{"formula": "MgCd2SSe2 (010) surface", "sg": "Cmc21, #36", "case": "film thickness 10.9 Å", "xc": "PBEsol+D3", "CBM depth below vacuum [eV]": 4.28}
{"formula": "CuIrS2 (11-20) surface", "sg": "R-3m, #166", "case": "film thickness 10.7 Å", "xc": "r2SCAN+SOC", "CBM depth below vacuum [eV]": 4.87}